Computed values

Within r2SCAN molecular dynamics, the recoil ejection of OH from the surface of amorphous SiO$_2$ surface with a free OH density of 1.4 nm⁻² (single trajectory, recoil energy 8.042 eV, whole OH group kicked along the outward surface normal, 1 O–Si bond to the surface, group's O atom 0.11 Å below the topmost atom, 1.45 nm² cell, 0 K) (remark: a learned potential made the glass) is found to have a peak restoring force on the OH group of 4.13 eV/Å, a vertical displacement of OH at maximum force of 0.89 Å, a polar emission angle of OH on clearing the surface of 61 deg, an E$_∥$ of OH as it clears the surface of 0.61 eV, a rotational and vibrational kinetic energy of OH on leaving the surface of 0.01 eV and a slab KE as the OH fragment clears the surface of 0.52 eV.